{"compound": "aqueous [Zr(C3H2O4)(OH)3(H2O)]⁻", "system": "octahedral, singlet, ligand bound by 2 carboxyl O; ligand, in any protonation state: malonate", "method": "B3LYP-D4/C-PCM with 12 explicit outer waters", "mean bond length from Zr to the ligand's carboxyl O [Å]": 2.168, "mean bond length from Zr to hydroxide [Å]": 2.026, "mean bond length from Zr to water [Å]": 2.353, "number of hydrogen bonds donated to the outer waters": 5, "number of hydrogen bonds accepted from the outer waters": 6}
{"compound": "[Zr(C3H3O4)(OH)(H2O)5]²⁺(aq)", "system": "dodecahedral, singlet, ligand bound by 2 carboxyl O, protonated at carboxyl O; ligand, in any protonation state: malonate", "method": "B3LYP-D4/C-PCM with 12 explicit outer waters", "mean bond length from Zr to the ligand's carboxyl O [Å]": 2.198, "mean bond length from Zr to hydroxide [Å]": 2.027, "mean bond length from Zr to water [Å]": 2.288, "number of hydrogen bonds donated to the outer waters": 9, "number of hydrogen bonds accepted from the outer waters": 3}